Q: What does HSE give for IGZO (11-20) (R3m, #160) (d_slab = 6.6 Å)?
A: The electron affinity is 4.05 eV.

Q: What does rev-vdW-DF2 give for a two-dimensional crystal of calcium chloride (R-3m, #166) (2-layer stack)?
A: The electron affinity is 2.71 eV.

Q: What does PBE0@PBE give for wurtzite zinc sulphide (10-10) (d_slab = 9.8 Å)?
A: The electron affinity is 2.91 eV.
In the lab, ZnS (phase not stated) shows an electron affinity of 3.82 eV (300 K).

Q: What does DFT-LDA give for HfGeTe₄ (110) (Cmc2₁, #36) (d_slab = 11.5 Å)?
A: The electron affinity is 4.44 eV.